Calculated properties

r2SCAN on HSE06 geometries gives a Sc–Mn defect pair (Sc(Ga)–Mn(Ga)) in GaN (charge 0, spin 2, about Cs symmetry, nucleus: Mn with 4 N at 1.92 to 2.04 Å, part of the defect and with the most spin) (remark: transition-metal guests' couplings missed their lab check; the orbital term is left out, and may be large) a ⁵⁵Mn Fermi contact parameter of -71.2 MHz and a dipolar part T of the ⁵⁵Mn hyperfine interaction (A∥ = a_iso + 2T) of 19.9 MHz.